compound  space group  functional  mean interatomic distance between chlorine and its 3 nearest neighbouring atoms [Å]
CsUO3Cl  P21/m  r²SCAN  2.984